First-principles data

amorphous InGaZnO4 of low density (5.53 g/cm³), In atom (with a share of the trapped electrons; neighbours O at 2.07, 2.21, 2.29 and 2.32 Å; nearest metal Zn at 2.80 Å; 1.55 Å from the defect) at an O vacancy (charge 0; the missing O was bonded to 2 In and 2 Zn; nearest metals In at 1.6 Å, In at 1.9 Å, Zn at 2.4 Å, Zn at 3.1 Å and Ga at 3.6 Å) | LAK ΔSCF on r2SCAN geometries (remark: not checked against measurements; a learned potential made the glass) | In 3d XPS binding energy shift vs. the mean over In atoms in the defect-free film: -0.51 eV